Simulation summary

crystal	space group	system	theory	remark	top zone-centre optical mode [cm⁻¹]
monoclinic AgAuS	P2_1/m	-2% isotropic strain within the (100) plane	r2SCAN+D3(BJ)	without LO-TO splitting	322
RbHS	I4/m	-	r²SCAN	without LO-TO splitting	2505